Calculations on a substitutional manganese impurity at the carbon site in 3C-SiC (1 × 10²⁰ defects per cm³ in the +2 charge state, 3 unpaired spins each, manganese displaced to an interstitial-like position next to its vacated site, excluding scattering by free carriers) with PBEsol (partly with r2SCAN force constants) + T-matrix and Boltzmann transport (remark: the same calculation in r2SCAN missed its lab check on dopants that give free carriers; the defect's scattering is probably a little low; leaves out scattering by the defect's spin or reorientation; may not be converged in the phonon mesh; from a small supercell, whose images affect the defect strongly) yield a lattice thermal conductivity κ_L at room temperature including only the force-constant perturbation of the defect of 174 W/mK.